formula	system	theory	remark	ΔG(INT6) vs. separated reactants (adduct, 25 °C) [kJ mol⁻¹]	Gibbs energy of the seventh transition state relative to the separated reactants (Si-N breaks, 25 °C) [kJ/mol]	ΔG(separated reactants → product complex) at 25 °C [kJ mol⁻¹]
HF-assisted Si(NH2)3-N(SiH3)2 + H2O reaction (aqueous Si–N cleavage, silicon nitride cluster model)	3 further explicit waters, etchant at 1 mol/L, associative path	ωB97M-V/C-PCM//B3LYP-D4	this method missed its lab check	2.7	10.8	-71.0